First-principles data

crystal	symmetry	case	theory	remark	result	lab value
WNi₂Al	Fm3̄m	-	PBE	-	elastic constant C44 106.2 GPa; isotropic Poisson ratio (VRH) 0.396	-
Ni₆GeSi₂	P6̄2m	-	SevenNet-0 (machine-learned potential)	-	elastic constant C44 68.29 GPa; isotropic Poisson ratio (VRH) 0.391; longitudinal sound velocity vl (polycrystalline) 5.584 km/s; transverse wave speed cT in a polycrystalline solid 2.359 km/s; elastic Debye temperature θD 351.8 K	-
YZn₃C₂	P6/mmm	-	PET-OMat-S (machine-learned potential)	-	elastic constant C44 23.73 GPa	-
HgCdSeTe	R3m	on the lattice of HgZnSeTe	PBE	doubtful	elastic constant C44 7.52 GPa; isotropic Poisson ratio (VRH) 0.433; longitudinal sound velocity vl (polycrystalline) 3.190 km/s; transverse wave speed cT in a polycrystalline solid 1.097 km/s; elastic Debye temperature θD 119.5 K	-
chalcopyrite ZnGeAs₂	I4̄2d	-	PBE+D3	-	elastic constant C44 50.53 GPa; isotropic Poisson ratio (VRH) 0.270; longitudinal sound velocity vl (polycrystalline) 4.832 km/s; transverse wave speed cT in a polycrystalline solid 2.713 km/s; elastic Debye temperature θD 315.6 K	transverse speed of sound = 2.73 km/s, Debye temperature = 263 K (from elastic constants)
CsNiFeAs₂	I4̄m2	-	PET-OMat-S (machine-learned potential)	-	elastic constant C44 23.16 GPa	-
ScInAlN₃	P3̄m1	P-3m1 order with 17% unlike pairs	PET-OMAD-S (machine-learned potential)	-	elastic constant C44 115.2 GPa; maximum phonon frequency at Γ (simulation cell) 676.4 cm^-1; energy relative to the P3̄m1 ordering with 33% unlike pairs -8.586 meV per atom; isotropic Poisson ratio (VRH) 0.234; longitudinal sound velocity vl (polycrystalline) 7.935 km/s; transverse wave speed cT in a polycrystalline solid 4.675 km/s	-
Ga7P3Sb4	R3m	-	PET-OMat-S (machine-learned potential)	-	elastic constant C44 28.69 GPa; isotropic Poisson ratio (VRH) 0.250; theoretical Vickers hardness (Hv, empirical model) 4.793 GPa; longitudinal sound velocity vl (polycrystalline) 4.417 km/s; transverse wave speed cT in a polycrystalline solid 2.551 km/s; elastic Debye temperature θD 284.7 K	-